First-principles data

[r²SCAN] WB4 (P63/mmc), (10-10) surface: surface energy per unit area = 2.97 J/m^2
[r²SCAN+rVV10] K2CdGeSe4 (101) surface (No. 29): surface energy per unit area = 0.39 J/m^2
[r²SCAN] lead copper scandium sulfide (PbCuScS3) (No. 63), (010)-oriented surface: surface energy per unit area = 0.31 J/m^2
[r²SCAN] intermetallic Li4CuGa2 (11-20) surface (No. 166): surface energy per unit area = 0.87 J/m^2
[r²SCAN] platinum aluminum oxide (Pt5Al2O4) (No. 166), (01-15)-oriented surface: surface energy per unit area = 1.54 J/m^2
[r²SCAN] zirconium molybdenum germanide (Zr4MoGe3) (No. 162), (11-22)-oriented surface: surface energy per unit area = 1.95 J/m^2
[r²SCAN+U] titanium niobium vanadium oxide (TiNb4V3O10) (No. 15), (100)-oriented surface: surface energy per unit area = 2.00 J/m^2
[r²SCAN] Ag2BeSiTe4 (102) surface (No. 121): surface energy per unit area = 0.26 J/m^2